{"compound": "monoclinic PtPdI4", "space_group": "C2/c, #15", "method": "r2SCAN+rVV10", "calculated smallest direct band-gap energy Eg,dir [eV]": 1.04}
{"compound": "tetragonal BeSiSe3", "space_group": "I-42d, #122", "method": "HSE06 hybrid DFT", "calculated smallest direct band-gap energy Eg,dir [eV]": 2.93}
{"compound": "rhombohedral InAu4PtY2", "space_group": "R3m, #160", "method": "r2SCAN meta-GGA", "formation enthalpy [eV per atom]": -0.79}
{"compound": "BaFeAs2", "space_group": "P21/m", "method": "DFT (PBE)", "atomic volume [A^3/atom]": 24.0}